DFT results

SevenNet-0 (machine-learned potential) run on Na4CuPdF8 [P-1] finished: Debye temperature from elastic wave velocities = 267.2 K
LDA run on Hf4TiCN4 [Cm] finished: density of states within about 0.4 eV of the Fermi energy = 0.293 states/eV per atom
GGA-PBEsol run on AlB2-type CrB2 (11-20), 7.4-Å-thick slab finished: work function φ = 5.61 eV; vs measured: CrB2 (P6/mmm): work function = 3.2 eV (298 K)
EAM (force field) run on Fe2PtPd [P4/mmm] (remark: without LO-TO splitting) finished: highest phonon wavenumber at q = 0 (without LO–TO splitting) = 240 cm-1
GGA-PBEsol run on RuCo2 [P-3m1] (remark: not the ground state) finished: ΔHf = 0.18 eV per atom
GGA-PBE run on Cu [Fm-3m], (001) surface, 8.9 Å film finished: density of states within about 0.2 eV of the Fermi energy = 0.279 states/eV per atom
PW91 run on MgZr2O5 (001) [Cmcm], 5.2-Å-thick slab finished: ionization potential = 5.49 eV
GGA-PBEsol run on InGa2Al3P6 [Cm], neutral vacancy on the P sublattice (site 1 of 6), 36-atom supercell, elemental reference states finished: defect formation energy = 2.67 eV
GGA-PBE run on InAlS3 [R3c] (remark: without LO-TO splitting) finished: highest phonon wavenumber at q = 0 (without LO–TO splitting) = 351 cm-1
GGA-PBE run on TiSi (100) [Cmmm], 9.1-Å-thick slab finished: work function φ = 3.89 eV
PET-OMat-S (machine-learned potential) run on CdZnSSe [P3m1] finished: ΔHf = -0.68 eV per atom
r2SCAN+rVV10 run on ScAl2N3 [P63mc], neutral Sc interstitial, 48-atom cell, from the pure elements (remark: doubtful: it includes the strain energy of another functional's geometry) finished: defect formation energy = 5.91 eV
r2SCAN+D3(BJ) run on Se3S5 [Cm] (remark: doubtful: it includes the strain energy of another functional's geometry) finished: ΔHf = 0.23 eV per atom
r²SCAN run on Hf2TiCN2 [P3m1], B substituting for C, 1 out of 4 finished: substitutional energy = 0.95 eV
r²SCAN run on CaMg3 [Fm-3m], Zn substituting for Mg (next to 8 Mg), 1 out of 24 finished: density of states within about 0.4 eV of the Fermi energy = 0.466 states/eV per atom
MACE-MPA-0 (machine-learned potential) run on SnGeO4 [P2] finished: average volume per atom = 16.4 Å^3/atom
r²SCAN run on EuMnCoAs2 [I-4m2] finished: total magnetic moment per atom = 2.18 Bohr magnetons per atom
GGA-PBEsol run on InS [P63/mmc], two-dimensional (2D) nanosheet, 3 ML finished: CBM depth below vacuum = 4.84 eV
GGA-PBE run on B20 CoSi (001) [P213], 6.6-Å-thick slab (remark: doubtful: it includes the strain energy of another functional's geometry) finished: surface energy = 1.86 J m⁻²
GGA-PBEsol run on InAlO3 [R3c] finished: static εr = 13.4
WC run on CSi7 [Cm], (010) surface, 3.6 Å film (remark: doubtful: it includes the strain energy of another functional's geometry) finished: surface energy = 1.04 J m⁻²
GGA-PBE run on MgZnSi2P3N [P1] finished: D_calc = 3.002 g/cm3, average nearest-neighbor distance = 2.048 Å, a-axis lattice constant = 5.909 Å, unit-cell edge length b = 6.344 Å, lattice constant c = 7.466 Å, mean interatomic distance between nitrogen and its 2 nearest neighbouring atoms = 1.779 Å
r2SCAN+rVV10 run on TaMoS4 [P-6m2], at a (0001) biaxial strain of -1.2% finished: density of states within about 0.4 eV of the Fermi energy = 0.318 states/eV per atom
r²SCAN run on ThCu2 [P6/mmm] finished: density of states within about 0.4 eV of the Fermi energy = 0.680 states/eV per atom